First-principles data

We ran r²SCAN on CsBaN<sub>3</sub>O<sub>6</sub> (space group R3) (in the CsCaN<sub>3</sub>O<sub>6</sub> lattice) (remark: without LO-TO splitting) and found that its top optical phonon is 1401 cm-1.

We ran PET-OMAD-S (machine-learned potential) on CaAgAs (space group I4/mmm) (remark: without LO-TO splitting) and found that its top optical phonon is 191 cm-1.